DFT results

We ran LDA on AlGaB3N5 (R3m, rhombohedral) (-1.5% isotropic strain within the (11-20) plane) and found that its calculated minimum direct band gap is 3.648 eV.